According to rev-vdW-DF2, a bilayer of GaSe-type Ga2SSe (S-Ga-Ga-Se from the bottom) on GaS in AbbA AccA stacking (sites lettered from the bottom, anions in capitals, strained to a common lattice) (remark: not checked against measurements; sensitive to the choice of valence shells) has an energy relative to AbbA BaaB stacking of 63.57 meV per unit cell and a vertical distance between the nearest atomic planes of adjacent layers of 3.741 angstrom.

According to LDA, a bilayer of GaSe-type In2SeTe (Se-In-In-Te from the bottom) midway between AbbA BaaB and AbbA CbbC stacking (sites labeled bottom to top, uppercase for anions and lowercase for cations) (remark: not checked against measurements) has an energy relative to AbbA BaaB stacking of 18.79 meV per unit cell, a vertical distance between the nearest atomic planes of adjacent layers of 3.137 angstrom and a Δφ (electrostatic potential in vacuum, above minus below) of 462.8 mV.